Calculated properties

| Compound | System | Method | Remark | Result |
|---|---|---|---|---|
| N on Si's site near the interface of pseudomorphic Si0.75Ge0.25 on Si(001) | 3.1 Å into the Si0.75Ge0.25 from interface 1 | r²SCAN | one site in one model; one charge is only metastable; the same calculation in HSE06 missed its lab check | defect transition level (+1/0) above EV of Si0.75Ge0.25 -0.16 eV |
| Sn on Si's site near the interface of SiO2 on Si0.75Ge0.25(001) strained to Si | site in the amorphous SiO2 film, 1.1 Å off interface 1, CN = 4 (O) | TASK | one site in one model; one charge is only metastable; the same calculation in HSE06 missed its lab check | defect transition level (0/-1) above EV of Si0.75Ge0.25 1.53 eV; defect transition level (0/-2) above EV of Si0.75Ge0.25 0.99 eV |